Calculated properties

PW91 run on L12 PdCu₃(1 1 1) surface [Pm-3m, #221], 8.6 Å film (remark: doubtful: it includes the strain energy of another functional's geometry) finished: surface energy per unit area = 1.3 J/m^2